When ZrSi2-type Ge2Hf (110) (14.7-Å-thick slab) is calculated with DFT (r2SCAN), the surface energy γ is 1.56 J m-2. When Ni4Sn2YZn (11-20) [R-3m] (4.2-Å-thick slab) is calculated with hybrid DFT (HSE06) (remark: doubtful: it includes the strain energy of another functional's geometry), the surface energy γ is 1.33 J m-2. When BeHfSi (11-20) [P6_3/mmc] (7.4-Å-thick slab) is calculated with DFT (LDA) (remark: doubtful: it includes the strain energy of another functional's geometry), the surface energy γ is 2.62 J m-2. We ran r2SCAN+rVV10 on NiSi2Ti (101) [P4/nmm] (9.8-Å-thick slab) and found that its surface energy γ is 2.32 J m-2. We ran hybrid DFT (HSE06) on Co2Sb3 (10-11) [R-3c] (7.9-Å-thick slab) (remark: doubtful: it includes the strain energy of another functional's geometry) and found that its surface energy γ is 1.30 J m-2. We ran HSE03 on Cs2I4Mg (100) [I4/mmm] (11.6-Å-thick slab) (remark: doubtful: it includes the strain energy of another functional's geometry) and found that its surface energy γ is 0.09 J m-2. We ran DFT (PBEsol) on the (001) surface of Mg8Ga [I4/mmm] (8.8 Å film) and found that its surface energy γ is 0.78 J m-2. When the (11-20) surface of Sc4GaC2Bi [P-6m2] (5.0 Å film) is calculated with DFT (LDA) (remark: doubtful: it includes the strain energy of another functional's geometry), the surface energy γ is 1.67 J m-2. When the (001) surface of NaCrF6 [Fm-3m] (4.1 Å film) is calculated with DFT (PBEsol), the surface energy γ is 0.09 J m-2. We ran PET-OMat-S (machine-learned potential) on the (001) surface of WPd4 [I4/m] (3.8 Å film) and found that its surface energy γ is 1.82 J m-2. We ran MACE-MPA-0 (machine-learned potential) on the (010) surface of Ni3AgSn2Sb [Cm] (4.1 Å film) and found that its surface energy γ is 0.78 J m-2. When MgMnSc2 (110) [P4/mmm] (4.5-Å-thick slab) is calculated with DFT (PBEsol), the surface energy γ is 1.23 J m-2. When AuGaMg2Se4 (100) [I-42m] (5.9-Å-thick slab) is calculated with hybrid DFT (HSE06), the surface energy γ is 0.51 J m-2. When HfSnZr (10-10) [P-62m] (20.0-Å-thick slab) is calculated with PET-OMat-S (machine-learned potential), the surface energy γ is 1.65 J m-2. We ran HISS on AgCaS3Y (100) [P2_1/m] (14.6-Å-thick slab) (remark: doubtful: it includes the strain energy of another functional's geometry) and found that its surface energy γ is 0.90 J m-2. When CuPd3Zn (001) [Cmcm] (8.1-Å-thick slab) is calculated with rVV10 (remark: doubtful: it includes the strain energy of another functional's geometry), the surface energy γ is 1.61 J m-2. When CaRb2Se4Zn2 (010) [C2/m] (4.1-Å-thick slab) is calculated with hybrid DFT (HSE06), the surface energy γ is 0.29 J m-2. We ran DFT (r2SCAN) on FeTaTi2 (110) [P4/mmm] (10.5-Å-thick slab) and found that its surface energy γ is 2.36 J m-2. When B2CoLaRu (100) [I-4m2] (9.4-Å-thick slab) is calculated with DFT (PBEsol), the surface energy γ is 2.38 J m-2. We ran PET-OMAD-S (machine-learned potential) on ordered Ge0.5Si2.5C (11-20) [P3m1] (6.7-Å-thick slab) and found that its surface energy γ is 0.76 J m-2. We ran r2SCAN-L on OV (100) [P4/nmm] (9.8-Å-thick slab) (remark: doubtful: it includes the strain energy of another functional's geometry) and found that its surface energy γ is 0.68 J m-2. We ran PET-OMAD-S (machine-learned potential) on SnY4Zn3 (10-10) [R-3m] (4.4-Å-thick slab) and found that its surface energy γ is 1.10 J m-2. We ran PET-OMAD-S (machine-learned potential) on AlBaInPd2 (100) [P4/nmm] (6.8-Å-thick slab) and found that its surface energy γ is 0.78 J m-2. When the (10-11) surface of NiAl6 [R-3] (13.8 Å film) is calculated with PET-OMat-S (machine-learned potential), the surface energy γ is 0.91 J m-2. When Al2As3B (010) [Imm2] (22.8-Å-thick slab) is calculated with WC (remark: doubtful: it includes the strain energy of another functional's geometry), the surface energy γ is 1.03 J m-2. When As3Pd2Sr3 (001) [Cmcm] (7.9-Å-thick slab) is calculated with hybrid DFT (HSE06) (remark: doubtful: it includes the strain energy of another functional's geometry), the surface energy γ is 0.84 J m-2. We ran DFT (r2SCAN) on BaIn2Mg2Sr2 (11-20) [R-3m] (7.8-Å-thick slab) and found that its surface energy γ is 0.65 J m-2. When the (0001) surface of CoAl3 [P63/mmc] (15.0 Å film) is calculated with BEEF-vdW, the surface energy γ is 1.67 J m-2. We ran r2SCAN+D3(BJ) on PtTa (110) [P4/nmm] (9.4-Å-thick slab) and found that its surface energy γ is 2.66 J m-2. We ran DFT (r2SCAN) on Al4Ir2Mn (0001) [R-3m] (13.4-Å-thick slab) and found that its surface energy γ is 1.79 J m-2. When Ni2P3V4 (010) [Amm2] (20.9-Å-thick slab) is calculated with hybrid DFT (HSE06) (remark: doubtful: it includes the strain energy of another functional's geometry), the surface energy γ is 2.15 J m-2. We ran DFT (PBEsol) on the (11-20) surface of Na2TaVSe4 [P-6m2] (3.5 Å film) and found that its surface energy γ is 0.77 J m-2.